Simulation summary

At the DFT-PBEsol level, Zr₂TiCo₆Ge₃ (Immm) shows a mixing energy relative to TiCo₂Ge and ZrCo₂Ge in the Fm3̄m structure of 6.269 meV per atom, a νH of 0.330, an isotropic aggregate VP of 5.845 km s⁻¹, a vt (polycrystal) of 2.943 km s⁻¹ and a θD from the mean sound velocity of 418.4 K.